{"compound": "4H-SiC", "system": "pair made of a Be dopant on a Si site and a Ge dopant on a Si site (BeSi–GeSi), 4H polytype, charge -1, spin 1/2, on the hexagonal site of Si and the hexagonal site of Si, about C1 symmetry, nucleus: Be with 3 C at 1.83 to 1.84 Å, part of the defect, 2.23 Å from the atom with the most spin", "method": "DFT-HSE06", "⁹Be Fermi contact parameter [MHz]": 3.16, "⁹Be dipolar HFC constant A_dip (A∥ = A_iso + 2A_dip) [MHz]": -1.46, "C_Q(⁹Be) [MHz]": 1.61, "η_Q": 0.02, "local spin population from Voronoi analysis [electrons]": 0.053, "s-orbital spin population in the atom's PAW sphere [electrons]": -0.002}